Simulation summary

1. Ba2MgIn3 [Cm], +0.75% biaxial strain in the (001) plane: r2SCAN strain normal to the (001) plane -0.439 %
2. CaCuTeF [P4/nmm], +0.75% isotropic strain within the (001) plane: HSE06 strain normal to the (001) plane -0.813 %
3. aluminum monoxycarbide (Al₂CO) [P4̄m2], +1% isotropic strain within the (001) plane: r2SCAN strain normal to the (001) plane -1.427 %
4. Ti₄Fe [I4/m], +0.8% isotropic strain within the (001) plane: r2SCAN strain normal to the (001) plane -0.515 %
5. BaYSe2F [P4/mmm], -3% biaxial strain in the (001) plane: r2SCAN strain normal to the (001) plane 0.773 %
6. K₂BeGeTe₄ [I4̄], +1% isotropic strain within the (001) plane: r2SCAN strain normal to the (001) plane -1.379 %
7. Mg2Y6Ga3Si [I4mm], -0.8% biaxial strain in the (001) plane: r2SCAN strain normal to the (001) plane 1.027 %
8. Ag₂GaBO₄ [I4̄], +1.5% isotropic strain within the (001) plane: HSE06 strain normal to the (001) plane -2.379 %
9. SbNTe [P21/c], +1% biaxial strain in the (001) plane: rVV10 (remark: doubtful: the cells may differ in a second way, such as a distortion that only some of them made, so their differences needn't come from the stated change) strain normal to the (001) plane -0.764 %
10. AlGe₂Sb [I4̄2d], -0.8% isotropic strain within the (001) plane: HSE06 strain normal to the (001) plane 0.655 %
11. MgGa2SiN4 [I-42m], -3% biaxial strain in the (001) plane: r2SCAN strain normal to the (001) plane 3.602 %
12. AgBS2 [I-42d], -2% biaxial strain in the (001) plane: r2SCAN strain normal to the (001) plane 2.979 %